Calculated properties

- isolated Re atom on substrate-free 1H-MoSe2 single layer with a through-thickness Se divacancy, one Se atom missing from each face at the same lateral site, where it lands, in a periodic sheet of 79 atoms: r2SCAN+rVV10 highest occupied molecular orbital (HOMO) energy with respect to the vacuum on the atom's side of the sheet -4.82 eV, ε_LUMO relative to E_vac on the atom's side -4.48 eV
- one Re atom on a free-standing 1H-WSe2 sheet with a WSe3 vacancy complex cut from the top side, three Se neighbours of the missing W being absent, where it lands from above, in a periodic sheet of 77 atoms: r2SCAN+rVV10 highest occupied molecular orbital (HOMO) energy with respect to the vacuum on the atom's side of the sheet -5.23 eV, ε_LUMO relative to E_vac on the atom's side -4.68 eV
- one In atom on free-standing pristine monolayer h-BN, at 6% biaxial tension, where it lands, in a periodic sheet of 72 atoms: HSE06+rVV10 on r2SCAN+rVV10 geometries highest occupied molecular orbital (HOMO) energy with respect to the vacuum on the atom's side of the sheet -3.18 eV, ε_LUMO relative to E_vac on the atom's side -2.21 eV
- single Li atom on unsupported pristine trigonal-prismatic (1H) monolayer WSe2 at 6% equibiaxial tensile strain, where it lands, in a periodic sheet of 81 atoms: HSE06+rVV10 on r2SCAN+rVV10 geometries (remark: the spin state depends on the k-mesh) highest occupied molecular orbital (HOMO) energy with respect to the vacuum on the atom's side of the sheet -4.43 eV, ε_LUMO relative to E_vac on the atom's side -4.15 eV